First-principles data

| formula | space group | case | method | remark | result |
|---|---|---|---|---|---|
| trigonal SiSSe | No. 156 | - | MACE-MPA-0+D3(BJ) (machine-learned potential) | - | c44 5.57 GPa; Hill-averaged Poisson ratio 0.303 |
| In3GaSe3S | P3m1 | - | PET-OMat-S+D3(BJ) (machine-learned potential) | - | c44 9.85 GPa |
| trigonal Al3PSb2 | No. 156 | on the lattice of Al3AsSb2 | GGA-PBEsol | - | c44 25.51 GPa |
| trigonal yttrium monobromide | No. 164 | - | vdW-DF-cx | doubtful: the cell is unstable against strain in DFT | c44 7.99 GPa; Hill-averaged Poisson ratio 0.301 |